DFT results

crystal, system, method, Cl(3p) character of the attached electron's orbital after anion fragmentation [%], C(2p) character of the attached electron's orbital after anion fragmentation [%], O(2p) character of the attached electron's orbital after anion fragmentation [%], RMS radius of the excess-electron orbital in the fragmented anion [angstrom]
gaseous BCl3(OMe2), name: trichloro(dimethyl ether)boron, ωB97M-V//ωB97X-D3(BJ), 62, 23, 12, 2.6